Crystal & System & Theory & Remark & Initial-state O 1s binding-energy shift (relative to its element's mean in the defect-free film) [eV] & Initial-state O 1s binding-energy shift (relative to the same atom without the defect) [eV] \\
\hline
amorphous InGaZnO4 (cooled at 3 K/ps) & O atom (bonded to 1 In, 1 Ga and 1 Zn; 3.64 Å from the defect) at an O vacancy (charge +2; the missing O was bonded to 2 In, 1 Ga and 1 Zn; nearest metals In at 2.4 Å, In at 2.5 Å, Zn at 2.5 Å, Ga at 2.9 Å and Ga at 3.4 Å) & r2SCAN & not checked against measurements; a learned potential made the glass; without the cell's charged background, about 0.2 eV higher per unit of positive charge; with the core hole its sign may differ & -0.36 & 0.02 \\